First-principles data

formula	space group	functional	remark	energy of mixing from Pb3TeO4Br2 and Sn3TeO4Br2 in the Amm2 structure [meV/atom]
SnPb2TeO4Br2	Amm2	B3PW91	doubtful: it includes the strain energy of another functional's geometry	-23.69
Sn2PbTeO4Br2	Amm2	rVV10	doubtful: it includes the strain energy of another functional's geometry	-0.850